VMoGe4 (P21/m), (100) surface, 6.3 Å film
functional: PET-MAD-S 1.6 (machine-learned potential)
specific surface energy: 1.75 J m-2

PtNiSi2 (Pmc2_1, #26), (010) facet, 22.9 Å thick
functional: r2SCAN
specific surface energy: 2.19 J m-2

B2 HfCo, (110) facet, 13.2 Å thick
functional: PET-OMat-S (machine-learned potential)
remark: not the ground state
specific surface energy: 1.52 J m-2

NiSi2 (Fm-3m), (111) surface, 6.3 Å film
functional: r2SCAN
remark: doubtful: it includes the strain energy of another functional's geometry
specific surface energy: 1.17 J m-2

rock-salt NaBr (Fm-3m), (110) surface, 10.5 Å film
functional: AM05
specific surface energy: 0.27 J m-2
observed: NaBr (Fm-3m): surface energy 0.178 J/m² ((001) face, extrapolated to 0 K, cleavage or contact angle)

Cd2Zn3S3Se2 (R3m), (11-20) surface, 5.9 Å film
functional: PET-OMat-S (machine-learned potential)
specific surface energy: 0.29 J m-2

WMoN2 (Imm2, #44), (100) facet, 4.3 Å thick
functional: PBEsol
specific surface energy: 2.33 J m-2

NbW (Cmmm, #65), (010) facet, 11.4 Å thick
functional: PET-MAD-S 1.6 (machine-learned potential)
specific surface energy: 2.80 J m-2